First-principles data

trigonal CsY₂Zr₂NbN₆ in P3̄m1 by r2SCAN+rVV10 → E_form -1.64 eV per atom
tetragonal CoCu₂Ga₇ in P4/mnc by r²SCAN → ρ 7.67 g/cc, ΔE vs. competing phases 54 meV atom⁻¹, cohesive energy Ec 3.31 eV per atom, total density of states (TDOS) at EF 0.27 per eV per atom
monoclinic Ag₂CdSnS₄ (101) in Pm by r2SCAN+rVV10 → surface energy γ 0.43 J m⁻²
trigonal InGeO₃ in P3̄1m by G₀W₀@r2SCAN (with r2SCAN's spin-orbit coupling added) → minimum vertical band gap from one-shot GW with spin-orbit coupling 3.75 eV, lowest direct bandgap relative to the fundamental bandgap (one-shot GW with spin-orbit interaction) 0.25 eV
Ruddlesden–Popper Ba₃Zr₂O₇ by r²SCAN → bulk elastic modulus 130 GPa
tetragonal Bi₂MgO₆ in P4₂/mnm by HSE06 → calculated band gap Eg 1.09 eV [lab value: band gap 1.8 eV (approximate, n-type conducting)]
orthorhombic Ca₂Pd₁₂AgTl in Cmme by BEEF-vdW → magnetic moment per atom 0.00 μB/atom
orthorhombic SrCu₂SnSe₄ (100) in Ama2 by r²SCAN → ionization potential (IP) 3.98 eV
cubic BaHf₂Al₂₀ in Fd3̄m by r²SCAN → E_form -0.13 eV per atom
TaPd2Pt in I4/mmm by r²SCAN → magnetic moment per atom 0.00 μB/atom
triclinic V₂Mo₂O₁₁ in P1 by r2SCAN+rVV10 → ΔE vs. competing phases 21 meV atom⁻¹
hexagonal Re₁₀OsC₃N₂ in P6̄m2 by r²SCAN → ρ 18.87 g/cc, ΔE vs. competing phases 23 meV atom⁻¹, cohesive energy Ec 7.31 eV per atom, total density of states (TDOS) at EF 0.30 per eV per atom